Calculated properties

When the (100) surface of WGeSi (space group C2/m) (12.4 Å thin film) is calculated with GGA-PBE, the calculated band gap is 0.00 eV. When Hg2Mg3ZnSe6 (space group P1) is calculated with RPBE, the formation energy is -0.86 eV per atom.